First-principles data

| compound | symmetry | method | result |
|---|---|---|---|
| Fe<sub>6</sub>GaGe (iron gallium germanide) | P4/mmm, #123 | DFT (r2SCAN) | interband ε2 (0.5 eV) 55; interband ε2 (0.75 eV) 37; interband ε2 (1 eV) 42; interband ε2 (1.25 eV) 37; interband ε2 (1.5 eV) 32; interband ε2 (2 eV) 27 |
| Nb-Cr-Al compound Nb<sub>2</sub>Cr<sub>3</sub>Al | R-3m, #166 | DFT (r2SCAN) | interband ε2 (3 eV) 22; interband ε2 (5 eV) 11 |
| Zr2PdZn | I4/mmm | DFT (r2SCAN) | interband ε2 (3 eV) 11; interband ε2 (5 eV) 6.5 |
| Ca<sub>2</sub>Pt<sub>4</sub>ZnSb<sub>3</sub> (calcium platinum zinc antimonide) | P-4m2, #115 | DFT (r2SCAN) | interband ε2 (3 eV) 8.6; interband ε2 (5 eV) 6.3 |
| TiTeSe | P2/m, #10 | r2SCAN+rVV10 | interband ε2 (0.5 eV) 23; interband ε2 (0.75 eV) 18; interband ε2 (1 eV) 18; interband ε2 (1.25 eV) 19; interband ε2 (1.5 eV) 16; interband ε2 (2 eV) 9.2 |
| Cu-Ga-Al compound Cu<sub>7</sub>GaAl<sub>4</sub> | P-1, #2 | DFT (r2SCAN) | interband ε2 (3 eV) 18; interband ε2 (5 eV) 6.6 |
| Pd-Au-Ga compound Pd<sub>6</sub>Au<sub>2</sub>Ga | P4<sub>2</sub>/mnm, #136 | DFT (r2SCAN) | interband ε2 (0.5 eV) 73; interband ε2 (0.75 eV) 42; interband ε2 (1 eV) 35; interband ε2 (1.25 eV) 28; interband ε2 (1.5 eV) 24; interband ε2 (2 eV) 18 |
| BaNi<sub>5</sub>P<sub>3</sub> (barium nickel phosphide) | Cmcm, #63 | DFT (r2SCAN) | interband ε2 (3 eV) 7.7; interband ε2 (5 eV) 6.4 |
| Sc-Mg-Pt compound ScMg<sub>2</sub>Pt<sub>3</sub> | P4/mmm, #123 | DFT (r2SCAN) | interband ε2 (0.5 eV) 55; interband ε2 (0.75 eV) 42; interband ε2 (1 eV) 26; interband ε2 (1.25 eV) 23; interband ε2 (1.5 eV) 26; interband ε2 (2 eV) 15 |
| CuTiS<sub>3</sub> (copper titanium sulfide) | Pnma, #62 | DFT (r2SCAN) | interband ε2 (3 eV) 6.2; interband ε2 (5 eV) 5.7 |
| Y-Sc-Rh-Zn compound YScRhZn | F-43m, #216 | DFT (r2SCAN) | interband ε2 (3 eV) 8.5; interband ε2 (5 eV) 9.1 |
| ScZr<sub>2</sub>InC (scandium zirconium indium carbide) | P4/mmm, #123 | DFT (r2SCAN) | interband ε2 (3 eV) 17; interband ε2 (5 eV) 8.2 |
| Li-Ir-Al compound LiIrAl<sub>2</sub> | Fm-3m, #225 | DFT (r2SCAN) | interband ε2 (3 eV) 8.7; interband ε2 (5 eV) 7.2 |
| La-Pd compound La<sub>5</sub>Pd | Cmmm, #65 | DFT (r2SCAN) | interband ε2 (3 eV) 8.3; interband ε2 (5 eV) 4.7 |
| SrYbZn<sub>2</sub>O<sub>2</sub>S<sub>2</sub> | P3m1, #156 | DFT (r2SCAN) | interband ε2 (3 eV) 0.80; interband ε2 (5 eV) 2.6 |
| Ba3In9Sn2 | Immm | DFT (r2SCAN) | interband ε2 (3 eV) 13; interband ε2 (5 eV) 3.8 |
| CaCu3Zn2 | P6/mmm | DFT (r2SCAN) | interband ε2 (0.5 eV) 32; interband ε2 (0.75 eV) 61; interband ε2 (1 eV) 33; interband ε2 (1.25 eV) 18; interband ε2 (1.5 eV) 11; interband ε2 (2 eV) 5.3 |
| Ca-Ni-Au compound Ca<sub>2</sub>Ni<sub>2</sub>Au | Immm, #71 | DFT (r2SCAN) | interband ε2 (0.5 eV) 65; interband ε2 (0.75 eV) 35; interband ε2 (1 eV) 23; interband ε2 (1.25 eV) 25; interband ε2 (1.5 eV) 17; interband ε2 (2 eV) 15 |
| Mg-Ta-Co compound MgTaCo<sub>2</sub> | Fm-3m, #225 | DFT (r2SCAN) | interband ε2 (0.5 eV) 14; interband ε2 (0.75 eV) 12; interband ε2 (1 eV) 14; interband ε2 (1.25 eV) 20; interband ε2 (1.5 eV) 23; interband ε2 (2 eV) 24 |
| TiNbGaN (titanium niobium gallium nitride) | P-6m2, #187 | DFT (r2SCAN) | interband ε2 (3 eV) 14; interband ε2 (5 eV) 9.9 |
| Hf<sub>4</sub>SnS<sub>8</sub> (hafnium tin sulfide) | R-3m, #166 | DFT (r2SCAN) | interband ε2 (0.5 eV) 10; interband ε2 (0.75 eV) 2.4; interband ε2 (1 eV) 0.77; interband ε2 (1.25 eV) 1.0; interband ε2 (1.5 eV) 1.2; interband ε2 (2 eV) 0.97 |
| Y<sub>6</sub>CSe<sub>2</sub>S<sub>3</sub> | C2/m, #12 | DFT (r2SCAN) | interband ε2 (3 eV) 3.2; interband ε2 (5 eV) 5.0 |
| Ca-Ni-Pt-Al compound Ca<sub>2</sub>NiPt<sub>3</sub>Al<sub>4</sub> | P-4m2, #115 | DFT (r2SCAN) | interband ε2 (0.5 eV) 105; interband ε2 (0.75 eV) 67; interband ε2 (1 eV) 39; interband ε2 (1.25 eV) 32; interband ε2 (1.5 eV) 22; interband ε2 (2 eV) 13 |
| Rh<sub>4</sub>Zn<sub>3</sub>Ge (rhodium zinc germanide) | R-3m, #166 | DFT (r2SCAN) | interband ε2 (0.5 eV) 24; interband ε2 (0.75 eV) 15; interband ε2 (1 eV) 15; interband ε2 (1.25 eV) 16; interband ε2 (1.5 eV) 17; interband ε2 (2 eV) 17 |
| LaAuSn | P63mc | DFT (r2SCAN) | interband ε2 (3 eV) 12; interband ε2 (5 eV) 9.5 |
| Ca-Pt-Ga compound Ca<sub>3</sub>Pt<sub>4</sub>Ga<sub>2</sub> | C2/m, #12 | DFT (r2SCAN) | interband ε2 (0.5 eV) 71; interband ε2 (0.75 eV) 50; interband ε2 (1 eV) 30; interband ε2 (1.25 eV) 19; interband ε2 (1.5 eV) 13; interband ε2 (2 eV) 9.0 |
| V-Co-Ni compound VCoNi | Cmcm, #63 | DFT (r2SCAN) | interband ε2 (0.5 eV) 42; interband ε2 (0.75 eV) 62; interband ε2 (1 eV) 50; interband ε2 (1.25 eV) 36; interband ε2 (1.5 eV) 44; interband ε2 (2 eV) 46 |
| Bi2In2Te5 | P-3m1 | r2SCAN+rVV10 | interband ε2 (0.5 eV) 44; interband ε2 (0.75 eV) 17; interband ε2 (1 eV) 27; interband ε2 (1.25 eV) 31; interband ε2 (1.5 eV) 39; interband ε2 (2 eV) 30 |
| LiTiTe<sub>2</sub> (lithium titanium telluride) | P-3m1, #164 | DFT (r2SCAN) | interband ε2 (0.5 eV) 45; interband ε2 (0.75 eV) 13; interband ε2 (1 eV) 3.0; interband ε2 (1.25 eV) 1.3; interband ε2 (1.5 eV) 3.0; interband ε2 (2 eV) 6.5 |
| ScMg6Ag | P4/mmm | DFT (r2SCAN) | interband ε2 (3 eV) 9.5; interband ε2 (5 eV) 1.8 |
| Ni<sub>8</sub>Ge<sub>2</sub>As | C2/m, #12 | DFT (r2SCAN) | interband ε2 (0.5 eV) 80; interband ε2 (0.75 eV) 45; interband ε2 (1 eV) 37; interband ε2 (1.25 eV) 29; interband ε2 (1.5 eV) 23; interband ε2 (2 eV) 16 |
| Lu<sub>5</sub>Ga<sub>3</sub>O (lutetium gallium oxide) | I4/mcm, #140 | DFT (r2SCAN) | interband ε2 (0.5 eV) 17; interband ε2 (0.75 eV) 35; interband ε2 (1 eV) 44; interband ε2 (1.25 eV) 42; interband ε2 (1.5 eV) 36; interband ε2 (2 eV) 17 |